Computed values

## Fe5Si3 [Im-3m, no. 229]
HSE results
density of states within about 0.4 eV of the Fermi energy: 0.260 states/eV per atom
spin polarization around the Fermi energy: 66.35 %
maximum local spin moment: 3.271 Bohr magnetons
lab value: Fe5Si3 (Mn5Si3 type, P63/mcm): ordered moment 1.05 μB (for Fe, one of two inequivalent Fe sites)

## neptunium trichloride (NpCl3) [P6_3/m, no. 176]
LDA+U+SOC results
net magnetization: 0.88 μ_B/atom

## NbRu6Al5 [Immm, no. 71]
GGA-PBEsol results
lowest q = 0 optical phonon frequency ν_opt (minus sign if imaginary): 124.9 cm^-1

## Mg2AlGa3O8 [Cm, no. 8]
r²SCAN results
directionally averaged hole effective mass (harmonic mean): 2.199 m₀
maximum zone-centre phonon frequency ω_max of the modelled cell: 735.0 cm^-1
mixing enthalpy with respect to R3m MgAl2O4 and R3m MgGa2O4: -4.203 meV atom⁻¹

## TaCoTe5 [Cmcm, no. 63]
HSE results
remark: doubtful: it includes the strain energy of another functional's geometry
formation energy per atom: -0.28 eV atom⁻¹

## Ba2MgAu6Si [R-3m, no. 166], (10-10) slab, film 7.8 angstroms in thickness
r²SCAN results
WF: 3.52 eV

## Au3In [Pm-3m], neutral Au vacancy, 32-atom cell
r²SCAN results
average outward displacement of the defect's nearest neighbors: -0.071 Å
maximum displacement of a host atom from its unrelaxed position: 0.125 Å

## Ti2NbCo3 [Imma, no. 74], neutral antisite titanium on the niobium sublattice, calculated in a cell of 24 atoms
r²SCAN results
density of states within about 0.4 eV of the Fermi energy: 0.771 states/eV per atom

## TaCo [Cmcm, no. 63], (010) slab, film 12.4 angstroms in thickness
r²SCAN results
density of states within about 0.2 eV of the Fermi energy: 1.018 states/eV per atom

## Nb6VPd [I4/mmm, no. 139], (100) slab, film 4.6 angstroms in thickness
r²SCAN results
average distance from each atom to its closest neighbor: 2.597 Å
slab thickness between the outermost nuclei: 2.357 Å
min. internuclear distance: 2.483 Å

## YTi2Ga2 [I4/mmm]
HSE results
remark: doubtful: it includes the strain energy of another functional's geometry
formation energy per atom: -0.52 eV atom⁻¹

## Na2LiRhCl6 [R3], neutral Rh-on-Na antisite (site 2 of 2), 30-atom cell
DD-RSH-CAM results
theoretical largest spacing between adjacent energy levels near the Fermi level: 4.656 eV
theoretical energy of the lowest unoccupied state relative to the highest occupied state: 4.656 eV
net spin magnetization integrated over the cell: 2 Bohr magnetons
maximum local spin moment: 0.849 Bohr magnetons

## Sc5GaN6 [C2/m, no. 12], neutral missing nitrogen atom (site 2 of 2), vs. pure elements, 36 atoms/cell
GGA-PBEsol results
defect formation enthalpy ΔHf: 3.06 eV

## PdIn [C2/m]
r²SCAN results
min. internuclear distance: 2.681 Å

## YGaI4 [C2/m, no. 12]
HISS results
theoretical Eg^dir: 2.123 eV
directionally averaged hole effective mass (harmonic mean): 0.502 m₀

## Ac2S2Te [P-3m1, no. 164], (10-11) slab, film 11.1 angstroms in thickness
HISS results
VBM depth below vacuum: 3.31 eV